Simulation summary

Sb₂SeCl [R3̄m]; r2SCAN+rVV10; calculated electronic band gap: 0.00 eV
Mn₆LaGe₆ [Cmmm], j: 0.55, double counting: fixed, bands: r2scan, kelvin: 600; r2SCAN+DMFT at 600 K with J = 0.55 eV and a fixed double counting; sensitivity of the electrical resistivity to a factor-of-ten decrease in the assumed scattering rate: 5 %; DMFT power factor in the paramagnetic state at 600 K: 0.3 μW/(cm K²); paramagnetic DMFT electronic thermal conductivity at 600 K: 7.7 W/(m K)
Cd3TeO6 [P21/c]; HSE06 (remark: without LO-TO splitting); ω_max(Γ): 728 cm-1
In₃Ag₂ [P3̄m1]; r²SCAN; total magnetic moment per atom: 0.00 μB per atom
RuInCa₂O₆ [C2/m]; r²SCAN; ρ_calc: 5.30 g/cc; ΔE vs. competing phases: 28 meV atom⁻¹; energy of cohesion: 5.20 eV/atom
La3AgO [Cmcm]; phonons alone in r2SCAN, at 300 K; conduction-electron mean free path at 300 K calculated with r2SCAN plus any correction for spin-orbit interaction: 1.7 nm; phonon-limited electrical resistivity at 300 K: 132.87 μΩ cm
MgCu₂SiSeS₃ [Cm]; r²SCAN; calculated electronic band gap: 1.86 eV
Sn₂Ni₂TiSc [R3m]; r2SCAN, for the best-conducting or the mean polarisation (remark: above a zero of ε1 at 0.78 eV that is too damped to count); ħω_p of the lowest plasmon (most conductive polarisation or polarisation average): 14.94 eV